Simulation summary

Q: What does vdW-DF-cx give for GaAl6NAs6 [Cm]?
A: The theoretical bandgap energy is 0.37 eV.

Q: What does M05-2X give for S [P2_1/c] (-3.6% strain applied along the [001] axis) (remark: doubtful: the k-points may have missed a band edge, or a crossing of bands)?
A: The theoretical bandgap energy is 6.05 eV.
In experiments on unstrained S (orthorhombic, Fddd), the band gap is 2.6 eV.